DFT results

Within rev-vdW-DF2//r²SCAN+rVV10, GaMe3 adsorbed on bare amorphous Al2O3 (coverage 0.90 per nm², reacted: split into GaC2H6 (on O) and CH3 (on Al), 1 Ga-C bond opened) (remark: not checked against measurements; one small patch, and a learned potential made the glass; other products may be lower) is found to have a reactive adsorption energy from the gas (negative if exothermic) of -2.18 eV.

Within ωB97M-V//r²SCAN+rVV10, F2 adsorbed on GaN(0001), with OH on three in four of the top Ga atoms and H2O on the rest (coverage 0.95 per nm², reacted: split into 2 × F (on Ga), 1 F-F bond opened) (remark: not checked against measurements; the slab has an unscreened polarization field; the surface is metastable, as it has a lower form; other products may be lower) is found to have a reactive adsorption energy from the gas (negative if exothermic) of -2.96 eV.

Cl2 adsorbed on Si0.5Ge0.5(100) with OH on the Si and H on the Ge of each dimer, on alternate sides of the row (coverage 0.82 per nm², reacted: split into Cl (on Ge) and Cl (on Si), 1 Cl-Cl bond opened) was studied in HSE06-D3//r²SCAN+rVV10 (remark: not checked against measurements; one random arrangement of the alloy; other products may be lower), where its reactive adsorption energy from the gas (negative if exothermic) equals -3.74 eV.

Within ωB97M-V//r²SCAN+rVV10, O2 adsorbed on a β-Si3N4(10-10) surface terminated with 4.5 NH2 nm⁻² and 4.5 NH nm⁻² (coverage 0.76 per nm², reacted: split into O (on Si) and NOH2 (with NH2 from the surface, unbound), 1 O-O bond opened) (remark: not checked against measurements; other products may be lower) is found to have a reactive adsorption energy from the gas (negative if exothermic) of 0.24 eV.

HCOOH over fluorinated c-Y2O3(111) (bixbyite, 3.1 F_br per nm²) (coverage 0.52 per nm², reacted: split into CHO2 (on Y) and H (on O), 1 O-H bond opened) was studied in HSE06-D3//r²SCAN+rVV10 (remark: not checked against measurements; other products may be lower), where its reactive adsorption energy from the gas (negative if exothermic) equals -2.70 eV.

SiMe3Cl adsorbed on AlN(0001), with three F for every four top Al atoms (coverage 1.00 per nm², reacted: split into SiC3H9 (on F) and Cl (on Al), 1 Si-Cl bond opened) was studied in ωB97M-V//r²SCAN+rVV10 (remark: not checked against measurements; the slab has an unscreened polarization field; other products may be lower), where its reactive adsorption energy from the gas (negative if exothermic) equals -2.06 eV.

Within rev-vdW-DF2//r²SCAN+rVV10, F2 on pristine hexagonal wurtzite ZnO(10-10) (coverage 0.75 per nm², reacted: split into 2 × F (on Zn), 1 F-F bond opened) (remark: not checked against measurements; the gap nearly closes, so it's sensitive to the cell and method) is found to have a reactive adsorption energy from the gas (negative if exothermic) of -3.65 eV.

ClF3 on the bare In0.5Ga0.5As(110) surface (coverage 0.69 per nm², reacted: split into Cl (on As and In), F (on Ga), F (on In) and F (on Ga and In), 3 Cl-F bonds opened) was studied in r²SCAN+rVV10 (remark: this method missed its lab check; the alloy is an ordered stand-in; other products may be lower), where its reactive adsorption energy from the gas (negative if exothermic) equals -9.07 eV.

BCl3 adsorbed on bare Ge(111), with adatoms and rest atoms (2×2) (coverage 0.60 per nm², reacted: split into BCl2 (on Ge) and Cl (on Ge), 1 B-Cl bond opened) was studied in ωB97M-V//r²SCAN+rVV10 (remark: the same calculation in r2SCAN+rVV10 missed its lab check; other products may be lower), where its reactive adsorption energy from the gas (negative if exothermic) equals -1.56 eV.

W(CO)6 on the bare platinum (111) surface (coverage 0.94 per nm², reacted: split into WC5O5 (on Pt) and CO (on Pt), 1 W-C bond opened) was studied in rev-vdW-DF2 (remark: the same calculation in r2SCAN+rVV10 missed its lab check; other products may be lower), where its reactive adsorption energy from the gas (negative if exothermic) equals -3.38 eV.

F2 on the bare nickel (111) surface (coverage 1.20 per nm², reacted: split into 2 × F (on Ni), 1 F-F bond opened) was studied in rev-vdW-DF2 (remark: the same calculation in r2SCAN+rVV10 missed its lab check), where its reactive adsorption energy from the gas (negative if exothermic) equals -5.81 eV.

Within HSE06-D3//r²SCAN+rVV10, HBr/TiO2-terminated tetragonal SrTiO3(001) (clean) (coverage 0.83 per nm², reacted: split into Br (on Ti) and H (on O), 1 Br-H bond opened) (remark: not checked against measurements; the real surface's reconstruction is left out; other products may be lower) is found to have a reactive adsorption energy from the gas (negative if exothermic) of -2.11 eV.